First-principles data

| Formula | Space group | Theory | Result |
|---|---|---|---|
| K₂AuTlO | #11 | r²SCAN+rVV10 | shortest Tl–O bond length 2.17 Å; shortest K–O bond length 2.57 Å; shortest Au–Tl bond length 2.92 Å |
| C₈H₁₄N₄O₄S₂Zn | #15 | r²SCAN+rVV10 | shortest N–H bond length 1.01 Å; shortest C–H bond length 1.08 Å; shortest C–O bond length 1.24 Å; shortest C–N bond length 1.33 Å; shortest C–S bond length 1.74 Å; shortest Zn–O bond length 1.98 Å |
| Y5MgGa4 | P4/mmm | r2SCAN | shortest Y–Ga bond length 3.06 Å; shortest Y–Mg bond length 3.26 Å |
| Sc₆CoSe₂ | #189 | r2SCAN | shortest Sc–Co bond length 2.58 Å; shortest Sc–Se bond length 2.88 Å |
| LiCaYBr6 | P-31c | r²SCAN+rVV10 | shortest Li–Br bond length 2.73 Å; shortest Y–Br bond length 2.79 Å; shortest Ca–Br bond length 2.90 Å |
| Rb₃Cr₂SnBr₉ | #164 | r²SCAN+U+rVV10 | shortest Cr–Br bond length 2.62 Å; shortest Sn–Br bond length 2.85 Å; shortest Rb–Br bond length 3.77 Å |
| Ba₂FeUS₅ | #36 | r²SCAN+rVV10 | shortest Fe–S bond length 2.24 Å; shortest U–S bond length 2.64 Å; shortest Ba–S bond length 3.09 Å |
| RbK(OH)₂ | #87 | r2SCAN | shortest O–H bond length 0.97 Å; shortest K–O bond length 2.68 Å; shortest Rb–O bond length 3.08 Å |
| AgZnGa₆ | #12 | r2SCAN | shortest Zn–Ga bond length 2.52 Å; nearest-neighbour Ga–Ga distance 2.57 Å; shortest Ag–Ga bond length 2.66 Å |
| Rb₃K₄AgCl₈ | #12 | r²SCAN+rVV10 | shortest Ag–Cl bond length 2.86 Å; shortest K–Cl bond length 3.06 Å; shortest Rb–Cl bond length 3.18 Å |
| Ti₅VN₆ | #12 | r2SCAN | shortest Ti–N bond length 2.09 Å; shortest V–N bond length 2.11 Å |
| Ba₂PbWO₆ | #12 | r2SCAN | shortest W–O bond length 1.93 Å; shortest Pb–O bond length 2.48 Å; shortest Ba–O bond length 2.67 Å |